Computed values

According to HSE03, TiSi2O6 (C2) (under biaxial strain of +1.5% in the (001) plane) has a calculated smallest direct gap of 5.546 eV. Measurements on unstrained Si (Fd-3m) find a smallest direct gap of 3.4 eV (300 K). According to GLLB-SC, Si clathrate VIII (+1.2% uniaxial deformation along [001]) has a calculated smallest direct gap of 2.286 eV. At the PET-OMAD-S (machine-learned potential) level, A15 V3Pb (Pm-3n) shows a lowest optical phonon at the zone centre (negative if imaginary) of 54.34 cm⁻¹. According to DFT (PBE), RuCoPtSi6 (Cmmm) has a density of states within about 0.4 eV of the Fermi level of 0.373 states/eV per atom and an energy relative to the I4mm order of -1.931 meV/atom. According to DFT (PBEsol), Na2Zn2CSe (P4mm) has a hole mass (harmonic mean over directions) of 0.747 m_e, a shear modulus (Hill average) of 21.14 GPa, a Young's modulus (Hill average) of 50.70 GPa, an elastic constant C11 of 99.42 GPa and an elastic constant C12 of 36.33 GPa. According to DFT (PBE), Hg2SeTe (P-4m2) (-4.5% uniaxial deformation along [001]) (remark: without LO-TO splitting) has a highest zone-center phonon frequency of 141 cm-1. At the PET-OMAD-S (machine-learned potential) level, CdHgSSe (P3m1) shows a volume of 27 Å³/atom. At the DFT (PBE) level, GaN (under biaxial strain of +1.6% in the (10-10) plane) shows a lowest optical phonon at the zone centre (negative if imaginary) of 136.2 cm⁻¹. According to DFT (PBEsol), Al2GaBAs4 (P-42m) (under biaxial strain of +2.4% in the (001) plane) has a lattice constant a of 5.574 Å, a lattice constant c of 5.368 Å, a density of 4.322 g/cm³, a mean distance to the nearest neighbour of 2.281 Å, a shortest distance from B to its first shell of neighbours of 2.171 Å and a longest distance from B to its first shell of neighbours of 2.171 Å. According to r2SCAN meta-GGA, NbMo3C2N2 (Pm) has a lattice constant a of 5.030 Å, a lattice constant b of 2.909 Å, a lattice constant c of 5.725 Å, a density of 8.579 g/cm³, a mean distance to the nearest neighbour of 2.187 Å and a β of the conventional cell of 90.03 °. At the DFT (PBEsol) level, AlB2N3 (P6_3mc) (under biaxial strain of +0.5% in the (0001) plane) shows a volume of 7 Å³/atom. At the PET-OMat-S (machine-learned potential) level, Ta3W2C5 (R-3m) shows a shear modulus (Hill average) of 165.2 GPa, a Young's modulus (Hill average) of 425.1 GPa, an elastic constant C11 of 549.4 GPa, an elastic constant C12 of 209.5 GPa, an elastic constant C13 of 237.9 GPa and an elastic constant C33 of 513.2 GPa. According to optB88-vdW, Ta2Mo2SeTe7 (Pm) (+2.25% biaxial strain in the (001) plane, other dimensions held) has a density of states within about 0.4 eV of the Fermi level of 0.497 states/eV per atom. According to RPBE, TiSi3O8 (P2/m) (remark: doubtful: it includes the strain energy of another functional's geometry) has a formation energy of -2.4 eV/atom. According to SevenNet-l3i5 (machine-learned potential), ZnAg3 (P6_3/mmc) has a formation energy of 0.0 eV/atom. At the r2SCAN meta-GGA level, Ti4CN3 (Pm-3m) (at 10 gigapascals) (remark: without LO-TO splitting) shows a highest zone-center phonon frequency of 647 cm-1. At the DFT (PBEsol) level, ZrAg3B2 (P6/mmm) shows a density of states within about 0.2 eV of the Fermi level of 0.364 states/eV per atom. According to DFT (PBE), Co3Al3Si4 (Im-3m) has a formation energy of -0.5 eV/atom. According to DFT-LDA, Ti3C2Si (P6_3/mmc) has a density of states within about 0.4 eV of the Fermi level of 0.305 states/eV per atom. At the DFT-LDA level, Rb4Ca3CdCl12 (Im-3m) (+0.75% uniaxial deformation along [001]) shows a mean electron effective mass of 0.45 m_e. According to DFT (PBEsol), Rb2ScAgCl6 (P4/mmm) (+2% uniaxial strain along [110]) has a mean transverse strain of -0.416 %. At the DFT (PBEsol) level, K2PtH4 (I4/mmm) shows an elastic constant C33 of 36.66 GPa, an elastic constant C44 of 8.98 GPa, a Poisson's ratio (Hill average) of 0.290, a longitudinal speed of sound in a polycrystal of 2.820 km/s, a transverse speed of sound in a polycrystal of 1.534 km/s and an elastic Debye temperature of 196.0 K. At the DFT (PBEsol) level, InBAl2N4 (P-42m) shows a formation energy of -0.8 eV/atom. According to r2SCAN meta-GGA, VCuCl2F (C2/m) (at 4.5 gigapascals) has a longest distance from Cu to its first shell of neighbours of 2.374 Å and a change in volume of -7.384 %. At the MACE-MPA-0 (machine-learned potential) level, LaScTa2O8 (Cm) shows a lowest optical phonon at the zone centre (negative if imaginary) of 64.32 cm⁻¹. According to PBE+D3(BJ), NbWS4 (P-3m1) has a lattice constant a of 3.224 Å, a lattice constant c of 23.99 Å, a density of 6.227 g/cm³, a mean distance to the nearest neighbour of 2.434 Å, a shortest distance from Nb to its first shell of neighbours of 2.447 Å and a longest distance from Nb to its first shell of neighbours of 2.451 Å. At the DFT (PBEsol) level, V2GeO4F2 (Pnma) (under biaxial strain of -1% in the (100) plane) shows a net magnetic moment of 0.4 μB/atom. At the DFT (PBEsol) level, tetragonal LaOF (P4/nmm) (-1.2% uniaxial deformation along [110]) shows a static dielectric constant of 14. According to PBE+D3(BJ), BiSbSTe2 (R3m) (under biaxial strain of +1% in the (0001) plane) has a hole mass (harmonic mean over directions) of 0.152 m_e, an energy relative to the unstrained cell of 1.346 meV/atom and a mean in-plane stress, positive in tension of 0.732 GPa. At the PET-OMAD-S (machine-learned potential) level, Ti3NbN4 (Cmmm) shows a shear modulus (Hill average) of 148.0 GPa, a Young's modulus (Hill average) of 374.6 GPa, a Poisson's ratio (Hill average) of 0.266, a longitudinal speed of sound in a polycrystal of 8.563 km/s, a transverse speed of sound in a polycrystal of 4.836 km/s and an elastic Debye temperature of 753.6 K. According to mBJ, CsH2AsO4 (P21/m) (+1% uniaxial strain along [100]) has a calculated smallest direct gap of 6.329 eV. According to r2SCAN meta-GGA, YSc2N3 (I4/mmm) ((001) biaxial strain, ε∥ = +2.4%, ε⊥ = 0) has an energy relative to the unstrained cell of 18.44 meV/atom and a mean in-plane stress, positive in tension of 9.583 GPa.